compound; case; functional; remark; gain of s electrons in the atom's sphere (relative to the same atom without the defect)
InGaZnO₄ in a low-density amorphous state at 5.53 g/cm³; "In atom (with a share of the trapped electrons; neighbours O at 2.16, 2.16, 2.20 and 2.25 Å; nearest metal Ga at 2.65 Å; 1.69 Å from the defect) at an O vacancy (charge 0; the missing O was bonded to 3 In and 1 Ga; nearest metals In at 1.7 Å, Ga at 1.8 Å, In at 2.4 Å, In at 2.6 Å and Zn at 3.3 Å)"; DFT-r2SCAN; a learned potential made the glass; 0.10